Calculated properties

crystal, space group, case, method, remark, result
HCOOH adsorbed at Ir(111) with 2.5 nm⁻² of pre-adsorbed Me-amd, -, "1.61 nm² cell, Me-amd: N,N'-dimethylacetamidinate", rev-vdW-DF2, this method missed its lab check on clean surfaces, E_ads (negative if bound) -0.85 eV
adsorbate-free AlN(10-10), -, "ordered monolayer of the phosphonic acid C12H24F3O3P (R-PO(OH)2 → RPO3H* + H*, R = 12,12,12-trifluorododecyl, H* on a surface anion), grafting density 4.32 molecules/nm², 2 per simulation cell", optB88-vdW on rev-vdW-DF2 geometries, "this kind of calculation missed its lab check; such changes were mostly too negative; protons moved, so the layer isn't quite the equation's product; the molecules pull a cation off the surface, and may etch it", "work function change upon coating (vacuum level shift, no band bending) 0.60 eV"
amorphous In-Ga-Zn oxide (In:Ga:Zn = 10:1:1), -, "In atom (bonded to 5 O at 2.04 to 2.55 Å), defect-free, quenched sample 7", HSE06 on r²SCAN geometries, "such values missed their lab check, which had only other elements; a learned potential made the glass", ¹¹⁵In NQCC (C_Q) 323 MHz
hexagonal titanium boride TiB2, "P6/mmm, hexagonal", Au-on-Ti substitution, PBEsol on r²SCAN geometries, not checked against measurements; may not be converged with the cell's size, solution energy of Au relative to bulk Au and bulk Ti 7.50 eV
PbZrO3, Pbam, Bi on Zr's site, r²SCAN with HSE06 band edges, "spin-orbit coupling matters here, and is left out; the host's gap is unsure; this method missed its lab check", (-/3-) transition level above the valence band 3.53 eV; (-/3-) transition level below the conduction band 0.32 eV
the gas-phase abstraction GaF3 + GeH3 → GaF2 + GeH3F, -, -, transition-state theory with Eckart tunneling on PW6B95-D3(BJ)//ωB97X-D3(BJ), "overstated, as the saddle lies below the reactants", base-10 logarithm of the limiting high-pressure rate constant k_∞ in cm³ molecule⁻¹ s⁻¹ at 100 °C -10.4; base-10 logarithm of the limiting high-pressure rate constant k_∞ in cm³ molecule⁻¹ s⁻¹ at 200 °C -11.0; base-10 logarithm of the limiting high-pressure rate constant k_∞ in cm³ molecule⁻¹ s⁻¹ at 300 °C -11.3; base-10 logarithm of the limiting high-pressure rate constant k_∞ in cm³ molecule⁻¹ s⁻¹ at 400 °C -11.6
the reaction Al(C2H5)3* → Al(C2H5)2* + C2H5* on Al-terminated γ-TiAl(110) precovered with 8.8 Cl per nm², -, 1.37 nm² cell, harmonic transition-state theory on RPBE//rev-vdW-DF2, "the surface itself rearranges; counts from the reactant's rearranged layer; the top may be too high, as its layer is in a higher form than the reactant's; the search may have missed a lower arrangement of the layer; may include a further rebuilding of the surface; the layer is metastable; any barrier to entering the layer is left out; may be too fast, as any rise to the separated fragments isn't counted", "log10 of the probability of reaction per impinging gas molecule at 300 °C, provided the layer does not block it -15.9"
"H_i defect in amorphous In-Ga-Zn oxide, cation ratio In:Ga:Zn = 5:1:6", -, -, HISS, "a learned potential made the glass; the activation energy is too high, to judge by measurements", "sample-to-sample σ of the long-range E_m referenced to the deepest site, q = +1 0.14 eV"
reaction Al(CH3)2Cl* + NiCl2* → Al(CH3)2Cl2* + NiCl* on the Al-terminated Ni2Al3(10-11) surface, -, -, harmonic transition-state theory on r²SCAN+rVV10//rev-vdW-DF2, "the same calculation in rev-vdW-DF2 missed its lab check on barriers; a lower path, on which other bonds change too, may exist", "base-10 logarithm of the per-site forward rate constant in s⁻¹ at 200 °C and unit coverages 2.0; base-10 logarithm of the per-site forward rate constant in s⁻¹ at 300 °C and unit coverages 3.9; base-10 logarithm of the per-site forward rate constant in s⁻¹ at 400 °C and unit coverages 5.2; 300 °C reverse rate constant per site at unit coverages, log10(k/s⁻¹) 4.7"
amorphous SiO2 with 2.1 OSiMe3 and 2.1 OH per nm², -, "one impact of a neutral 25 eV Ar atom, incident along the normal, aimed at a point 0.1 Å from the highest Si atom, on a line that passes 1.55 Å from H 1.8 Å above the top and 1.67 Å from H 1.9 Å above the top, slab at 0 K, depths below the host's highest atom, negative above it", r²SCAN molecular dynamics, "the total energy wasn't well conserved; one trajectory, not a mean; a learned potential made the glass", kinetic energy of the substrate at t = 1.2 fs 0.00 eV; kinetic energy of the substrate at t = 7.1 fs 0.00 eV; kinetic energy of the substrate at t = 13 fs 0.05 eV; kinetic energy of the substrate at t = 19 fs 0.64 eV; kinetic energy of the substrate at t = 26.7 fs 2.97 eV; kinetic energy of the substrate at t = 31.1 fs 6.42 eV
OH-terminated m-ZrO2(-111) (4.5 bridging OH nm⁻²), -, "surface O atom (bonded to H and Zr; accepting an H bond from O; 0.3 Å above the adsorbate-free surface's top heavy atom) beside intact adsorbed Ti(NMe2)4, coverage = 0.75/nm2", PBEsol ΔSCF on r²SCAN+rVV10 geometries, "its lab check passed, but had no case like this; a bond of the surface opens", "E_B(O 1s) (adsorbate-free surface E_vac = 0, calibrated to one experimental line) 535.46 eV; O 1s core-level shift with respect to the substrate line 0.63 eV"
"bare WC(0001), ending in W", -, "ordered monolayer of the thiol C18H38S (R-SH → RS* + ½ H2, R = octadecyl), grafting density 3.9 molecules/nm², 2 per simulation cell", rev-vdW-DF2, not checked against measurements, "SAM formation energy per molecule vs the unfunctionalized surface and gas-phase precursor (negative if exothermic) -4.06 eV; areal reaction energy ΔE/A (uncoated surface and gas as reference, ΔE < 0 favorable) -15.9 eV/nm²; substrate workfunction (WF) before SAM deposition 5.18 eV"
amorphous In-Ga-Zn-O (In:Ga:Zn = 1:1:2), -, "O atom (bonded to 1 Ga and 2 Zn; 2.93 Å from the defect) at an O vacancy (charge 0; the missing O was bonded to 2 Ga and 1 Zn; nearest metals Zn at 1.5 Å, Ga at 1.8 Å, Ga at 2.1 Å, Zn at 3.1 Å and Zn at 3.3 Å)", HSE06 on r²SCAN geometries, such values missed their lab check; a learned potential made the glass; includes a lasting rearrangement of the glass, C_Q(¹⁷O) 4.22 MHz
cubic indium aluminum arsenide In3AlAs4, "P-43m, cubic", "vanadium-on-Al substitution, atomically ordered alloy", r²SCAN+rVV10 with HSE06 band edges, a charge may not be stable; this method missed its lab check, most positive thermodynamically stable charge state 1 e; minimum stable charge state 0.00 e
the gas-phase ligand exchange VCl4 + SiH2Cl2 → VHCl3 + SiHCl3, -, -, r²SCAN-D4//ωB97X-D3(BJ), not checked against measurements, heat of reaction ΔH at 298 K 53.0 kJ/mol
"cleavage of the In–O bond of In(OH)2(H2O)–OSi(OH)3, a molecular model of indium silicate, by HF together with H3O⁺ in water", -, "3 extra explicit H2O, [preassociated etchant] = 1 M, via initial coordination of the entering group to the metal", r²SCAN-D4/SMD//B3LYP-D4, "this method missed its lab check; includes the metal's uptake of water; the metal may hold too few waters; forms with a further bridge, which can be much lower, were left out", "relative free energy of the product complex (PC) at 25 °C, with the sum of the isolated reactants set to zero -96.8 kJ/mol"